Simulation summary

compound	space group	case	method	remark	result
Re₂WNb	Fm3̄m	-	DFT (r2SCAN)	-	magnetization M 0.00 μ_B/atom
Ni₃Ag₂O₆	C2/m	(100) facet, on: cation	r2SCAN+U	-	ΔE_ads(H₂O) at a metal/metalloid cation site -0.82 eV; ΔE_ads(NH₃) at a metal/metalloid cation site -0.79 eV; ΔΔE_ads(H₂O − NH₃) at a metal/metalloid ion site -0.04 eV
NbCuO₃	P1̄	ion: O, by: vacancy, directions: 1	r2SCAN+U (on a learned potential's structures, which DFT didn't relax again where its forces were small, with any size correction from that potential's own relaxations)	-	V_O hopping barrier E_mig for the easiest percolating pathway 0.64 eV
AlZnCu₂Pt₄	P4/mmm	-	DFT (r2SCAN)	-	shear modulus μ 77 GPa; Young's modulus 207 GPa
Y₂LaO₄	R3̄m	(101̄1) facet	the study of a molecule's splitting in DFT (r2SCAN, on a path from the gas that only a learned potential relaxed)	on (10−11)	r2SCAN H₂(g) dissociative chemisorption barrier 0 eV
PbO2	P21/c	-	DFT (r2SCAN)	-	magnetization M 0.00 μ_B/atom
Tl₂O	P6₃/mmc	(112̄8) facet	r2SCAN+rVV10	-	surface formation energy 0.36 J/m²
OsIrSbTeS₂	Pca2₁	-	hybrid DFT (HSE06)	-	calculated energy band gap 1.15 eV
In₂CdGeN₄	Pmn2₁	-	DFT (r2SCAN)	-	magnetization M 0.00 μ_B/atom
RhTa₃Ge₂C	Fd3̄m	-	DFT-PBEsol	-	E_form -0.60 eV/atom
Sc₆Au₇LuO₁₄	P6₃/m	-	DFT (r2SCAN)	-	ρ 8.63 g/cm^3; E_hull (compound itself excluded from the hull) 25 meV/atom; cohesive energy (E_coh) 5.69 eV/atom
Fe₃MnTi₂Si₂	R3m	-	DFT (r2SCAN)	-	E_form -0.46 eV/atom
ZnInGaSnN4	I-4	-	G0W0 with spin-orbit coupling	-	calculated energy band gap 1.29 eV
ThNH	R3̄m	-	DFT (r2SCAN)	-	magnetization M 0.00 μ_B/atom
Ti3Rh2AgAu	Cmmm	-	DFT (r2SCAN)	-	cell volume per atom 15.8 Å³ per atom
Al₅Ga₂In₅TeS₁₇	P1	Be substituting for Al	r2SCAN, against HSE06's band edges	-	depth of the donor charge transition level from the CBM 1.99 eV
Dy2CrO6	C2/c	-	DFT (r2SCAN)	-	ρ 7.18 g/cm^3; E_hull (compound itself excluded from the hull) -19 meV/atom
Cu2B2SeS3	C2	(11-1) surface	band alignment (HSE06, as a correction to r2SCAN+rVV10)	-	min(CBO, VBO) with respect to rutile TiO₂ (HSE06) -2.61 eV; hole barrier height from rutile TiO₂ (HSE06) -2.61 eV; HSE06 conduction band offset at the most stable surface relative to rutile TiO₂ 1.76 eV
Ta₁₆CsC₈P₄Se₈	P6̄m2	-	DFT (r2SCAN)	-	shear modulus μ 30 GPa; Young's modulus 77 GPa
M-TaHoO₄	-	-	hybrid DFT (HSE06)	-	ρ 9.39 g/cm^3; E_hull (compound itself excluded from the hull) 6 meV/atom
TeO₃	R3̄c	-	r2SCAN+rVV10	-	magnetization M 0.00 μ_B/atom
Co2HfSi	P63/mmc	-	DFT (r2SCAN)	-	cell volume per atom 13.4 Å³ per atom
rhombohedral Sn₂K₂O₃	R3̄m	(101̄7) facet	DFT (r2SCAN)	-	surface formation energy 0.44 J/m²
GaInNa₂Se₄	P2/m	-	DFT (r2SCAN)	-	calculated direct gap Eg^dir 1.26 eV; calculated band gap in the presence of spin-orbit coupling 1.20 eV